First-principles data

| formula | symmetry | theory | lattice constant a [Å] | lattice constant c [Å] |
|---|---|---|---|---|
| BiCaMg2P | P3m1 | r²SCAN | 4.487 | 7.343 |